Computed values

With DFT-PBEsol, we obtain for Ag1 Bi1 Br5 Cs2 I1 [I4mm] (remark: doubtful: the cell and its end members may not have kept one structure) an energy of mixing from Cs2AgBiBr6 and Cs2AgBiI6 in the Fm-3m structure of 4.890 meV/atom.
Calculations on Ag1 Bi1 Br2 Cs2 I4 [I4/mmm] with rSCAN (remark: doubtful: it includes the strain energy of another functional's geometry) yield an energy of mixing from Cs2AgBiBr6 and Cs2AgBiI6 in the Fm-3m structure of 5.316 meV/atom.